First-principles data

We ran hybrid DFT (HSE06) on tetragonal ordered MgTe0.8S0.2 (I-4) and found that its computed direct gap E_g^dir is 3.30 eV and its computed band gap including spin-orbit coupling is 3.05 eV.
When Sc7N (P63/mmc) is calculated with DFT (r2SCAN) (remark: the magnetic order is undecided), the net magnetic moment μ is 0.46 μ_B/atom.